DFT results

TlRe6Se8Cl3 (P-1)
functional: DFT-r2SCAN
formation energy: -0.68 eV atom⁻¹

tetragonal Ni12Ge3Sb (P4/mmm)
functional: DFT-r2SCAN
formation energy: -0.20 eV atom⁻¹

orthorhombic Pd6Zn5 (Immm)
functional: DFT-r2SCAN
formation energy: -0.52 eV atom⁻¹

tetragonal ErIr2Si2 (I4/mmm)
functional: DFT-r2SCAN
formation energy: -1.18 eV atom⁻¹

monoclinic TlTaCl6 (C2/c)
functional: r2SCAN+rVV10
formation energy: -1.60 eV atom⁻¹

tetragonal Y4Au3In (P4/mmm)
functional: DFT-r2SCAN
formation energy: -0.82 eV atom⁻¹

KLa9Si6O26 (P3)
functional: DFT-r2SCAN
formation energy: -3.53 eV atom⁻¹

tetragonal LaPt2AlSi (P4/nmm)
functional: DFT-r2SCAN
formation energy: -1.21 eV atom⁻¹

Ba2Sr3Zn7 (P-62m)
functional: DFT-r2SCAN
formation energy: -0.20 eV atom⁻¹

CdPb2O2At2 (C2/m)
functional: r2SCAN+rVV10
formation energy: -1.00 eV atom⁻¹

hexagonal CaEuPd4Tl2 (P-6m2)
functional: DFT-r2SCAN
formation energy: -0.57 eV atom⁻¹

monoclinic Y2GeSi (P21/m)
functional: DFT-r2SCAN
formation energy: -0.93 eV atom⁻¹

hexagonal TiZnAl (P-6m2)
functional: DFT-r2SCAN
formation energy: -0.36 eV atom⁻¹

orthorhombic Cs2MoBr5Cl (Fmm2)
functional: r2SCAN+U+rVV10
formation energy: -1.45 eV atom⁻¹

cubic Sr12Zn6Al (Im-3)
functional: DFT-r2SCAN
formation energy: -0.12 eV atom⁻¹

monoclinic KMgInI4 (P21/m)
functional: r2SCAN+rVV10
formation energy: -1.11 eV atom⁻¹